First-principles data

Compound & Space group & System & Functional & Result \\
\hline
ruthenium iridium oxide (RuIr3O8) & Immm & - & r²SCAN & theoretical density 10.55 g/cc; E_hull (compound itself excluded from the hull) -1 meV atom⁻¹; cohesive energy 5.22 eV atom⁻¹; density of states at the Fermi level 0.42 per eV per atom \\
sodium manganese sulfide (Na2Mn2S3) & C2/c & transition: Néel & r2SCAN fit to orders & Curie-Weiss temperature from energy mapping -1220 K \\
FeCo2B & Pnma & (001) surface & r²SCAN & workfunction 4.6 eV \\
scheelite-type SrWO4 & - & - & G0W0@HSE06 & minimum direct G0W0 band gap (HSE06 starting point) 7.40 eV; smallest vertical gap relative to the band gap E_g, both from HSE06-based G₀W₀ 0.00 eV \\